First-principles data

- Ta8Zn, (110) film, about 14 Å thick, with Ti for the outermost Ta: HISS density of states within about 0.2 eV of the Fermi level 0.509 states/eV per atom, spin polarisation near the Fermi level 15.17 %, largest spin moment on one atom 1.554 μB
- TiCo, slab cut parallel to the (001) plane, about 8 Å thick, with Ir for the outermost Co: BEEF-vdW density of states within about 0.2 eV of the Fermi level 0.717 states/eV per atom